DFT-r2SCAN gives CMn3Ta [Pm-3m] a net magnetization of 0.1 μ_B/atom.
DFT-r2SCAN gives Sr2Nb5O9 [P4/mmm] a net magnetization of 0.0 μ_B/atom.
DFT-r2SCAN gives BaMn3Se4 [Pnma] a net magnetization of 0.0 μ_B/atom.
PBE0 predicts that Cl2LiRb [C2/c] has a net magnetization of 0.0 μ_B/atom.